- antifluorite Li2Se (Fm-3m), (111) surface, 6.9 Å film: PBEsol electron affinity 1.51 eV
- PtPdMg2 (C2/m), (010) surface, 4.5 Å film: PBE work function 3.88 eV